{"compound": "YScAgIn", "space_group": "F-43m", "method": "r2SCAN meta-GGA", "electron-phonon coupling constant λ": 0.343, "electrons' mean free path at 300 K [nm]": 4.428}
{"compound": "Au3Ag", "space_group": "Pmm2", "method": "r2SCAN meta-GGA", "electron-phonon coupling constant λ": 0.226, "electrons' mean free path at 300 K [nm]": 26.29}
{"compound": "W3NbC4", "space_group": "Amm2", "method": "r2SCAN meta-GGA", "electron-phonon coupling constant λ": 0.382, "electrons' mean free path at 300 K [nm]": 8.409}
{"compound": "NbAl5", "space_group": "Cm", "method": "r2SCAN meta-GGA", "electron-phonon coupling constant λ": 0.376, "electrons' mean free path at 300 K [nm]": 10.94}
{"compound": "β-LiAl", "system": "under biaxial strain of +2.25% in the (110) plane", "method": "DFT (PBEsol)", "electron-phonon coupling constant λ": 0.307, "electrons' mean free path at 300 K [nm]": 11.20}
{"compound": "Ti4Mo3Cu", "space_group": "Pmmm", "method": "r2SCAN meta-GGA", "electron-phonon coupling constant λ": 0.804, "electrons' mean free path at 300 K [nm]": 2.686}
{"compound": "Ti4C3O", "space_group": "Cmmm", "method": "DFT (PBEsol)", "electron-phonon coupling constant λ": 0.365, "electrons' mean free path at 300 K [nm]": 8.125}
{"compound": "LaYPdZn", "space_group": "Amm2", "method": "r2SCAN meta-GGA", "electron-phonon coupling constant λ": 0.817, "electrons' mean free path at 300 K [nm]": 2.029}